Computed values

r2SCAN run on Sc4Ag2MgCu (C2/m), superlattice with a 2 + 2 repeat finished: mean distance from Mg to its 14 nearest neighbours = 3.156 Å, mean distance from Cu to its 14 nearest neighbours = 3.123 Å